First-principles data

| Compound | Symmetry | System | Theory | Remark | Result |
|---|---|---|---|---|---|
| ReMo3Si8 | C2/m, no. 12 | H at an interstitial site (H_i) | r2SCAN | - | binding energy for single-H insertion -1.81 eV; effective volume of one added hydrogen atom 3.6 Å3; net spin moment change of the simulation cell after inserting one hydrogen atom 0.00 μB |
| NaLa4Pd15 | P4/mmm | interstitial H | r2SCAN | - | binding energy for single-H insertion 0.62 eV; effective volume of one added hydrogen atom 2.8 Å3; net spin moment change of the simulation cell after inserting one hydrogen atom -0.86 μB |
| Ga3Th | P63/mmc, no. 194 | H at an interstitial site (H_i) | r2SCAN | - | binding energy for single-H insertion -0.44 eV; effective volume of one added hydrogen atom 1.5 Å3; net spin moment change of the simulation cell after inserting one hydrogen atom 0.00 μB |
| Zn3Pt4Ge4 | R-3m, no. 166 | H at an interstitial site (H_i) | r2SCAN | in a cell of 33 atoms | binding energy for single-H insertion -0.51 eV; effective volume of one added hydrogen atom 2.6 Å3 |
| Li3Pr3W2O12 | Ia-3d | interstitial H | r2SCAN | 4f moments left out | binding energy for single-H insertion -1.03 eV; effective volume of one added hydrogen atom 4.3 Å3; net spin moment change of the simulation cell after inserting one hydrogen atom 1 μB |
| CsTe4 | P21/c | interstitial H | r2SCAN+rVV10 | - | binding energy for single-H insertion -0.84 eV; effective volume of one added hydrogen atom 11.5 Å3; net spin moment change of the simulation cell after inserting one hydrogen atom 1 μB |
| Zr3Pt3Sb4 | I-43d | interstitial H | r2SCAN | - | binding energy for single-H insertion -1.31 eV; effective volume of one added hydrogen atom 4.2 Å3; net spin moment change of the simulation cell after inserting one hydrogen atom 0.00 μB |
| Mg23Y6 | Fm-3m, no. 225 | H at an interstitial site (H_i) | r2SCAN | in a cell of 29 atoms | binding energy for single-H insertion 0.83 eV; effective volume of one added hydrogen atom 0.5 Å3 |